Simulation summary

At the PBEsol ΔSCF on r²SCAN+rVV10 geometries level, a Mo atom (bonded to O and 4 Cl, and to 2 O of the surface) of intact adsorbed MoOCl4 on (-111)-oriented monoclinic ZrO2 after surface hydroxylation (4.5 × 10¹⁴ OH/cm² in bridging sites) (at a coverage of 0.75/nm²) (remark: not checked against measurements; a bond of the surface opens; less sure, as electrons probably drifted into a level that the hole pulls down; less sure for a transition metal in a compound) shows a shift in molybdenum 3d5/2 binding energy from that of molybdenum bonded to O and 4 Cl in MoOCl4 vapour of -2.52 eV. According to PBEsol ΔSCF on r²SCAN+rVV10 geometries, a Mo atom (in a molecule with no bond to the surface; bonded to 4 N) of intact adsorbed Mo(NMe2)4 on α-cristobalite SiO2(101) with 4.9 single silanols per nm² (coverage 0.61 per nm²) (remark: not checked against measurements; less sure for a transition metal in a compound) has a core-level Mo 3d5/2 binding-energy shift (relative to Mo bonded to 4 N in gaseous Mo(NMe2)4) of 0.19 eV. At the r²SCAN ΔSCF on r²SCAN+rVV10 geometries level, a Mo atom (in MoO2; bonded to 2 O, and to 3 O of the surface) of the adsorbed product of the step O-H* + O-MoO2Cl* → (O)2MoO2* + HCl (earlier: MoO2Cl2 binds at O-H and loses Cl as HCl) on (001)-oriented monoclinic HfO2 after surface hydroxylation (7.6 × 10¹⁴ OH/cm² in bridging sites) (at a coverage of 0.95/nm²) (remark: not checked against measurements; the product may have lower forms; less sure, as electrons probably drifted into a level that the hole pulls down; less sure for a transition metal in a compound) shows a binding-energy shift ΔEB of the Mo 3d5/2 level from that of Mo bound to 2 O and 2 Cl in gaseous MoO2Cl2 of -2.16 eV and a ΔBE_final(Mo 3d5/2) (screening term, vs Mo bonded to 2 O and 2 Cl in gas-phase MoO2Cl2) of -1.64 eV. At the HSE06 ΔSCF on r²SCAN+rVV10 geometries level, a Mo atom (in C12H31MoN4; bonded to 4 N, and to O of the surface) of reacted Mo(NtBu)2(NMe2)2 (turned into C12H31MoN4 (with H from the slab, on O)) on amorphous Al2O3 surface at a coverage of 7.2 OH per nm² (at a coverage of 0.45/nm²) (remark: not checked against measurements; one small patch, and a learned potential made the glass; the surface is metastable, as it has a lower form; other products may be lower; less sure for a transition metal in a compound) shows a core-level Mo 3d5/2 binding-energy shift (relative to Mo bonded to 4 N in gaseous Mo(NtBu)2(NMe2)2) of 0.80 eV.